{"compound": "ordered Hf0.25Zr0.25Ti0.5N", "space_group": "Pmm2", "method": "MACE-MPA-0 (machine-learned potential)", "frequency of the lowest Γ-point optical mode (negative values denote imaginary frequencies) [cm⁻¹]": 124.5}
{"compound": "CrTaO4", "space_group": "Cmmm", "system": "-3% equibiaxial strain in (001), other strain components zero", "method": "DFT (PBE)", "frequency of the lowest Γ-point optical mode (negative values denote imaginary frequencies) [cm⁻¹]": 59.41}
{"compound": "wurtzite LiF", "system": "biaxially strained by -2% in the (11-20) plane", "experimental value": "unstrained LiF (rocksalt, Fm-3m): electronic permittivity = 1.92 (long-wavelength electronic)", "method": "DFT (PBEsol)", "frequency of the lowest Γ-point optical mode (negative values denote imaginary frequencies) [cm⁻¹]": 148.3, "mean electronic dielectric constant ε∞": 1.913}
{"compound": "SiTi", "space_group": "Fm-3m", "system": "biaxially strained by -1% in the (001) plane", "method": "DFT-LDA", "frequency of the lowest Γ-point optical mode (negative values denote imaginary frequencies) [cm⁻¹]": 414.3}